Simulation summary

Mn at the Σ11 (113)[1-10] symmetric tilt grain boundary of fcc Ir, most stable site, solute coverage of 1 atom per 0.86 nm² by r2SCAN meta-GGA -> smallest Mn-Ir spacing around the Mn solute 2.53 Å, net atomic charge of the Mn solute (Bader) 1.00 e, Hirshfeld spin moment of the Mn solute 3.46 μB, Voronoi volume of the Mn solute 14.5 Å^3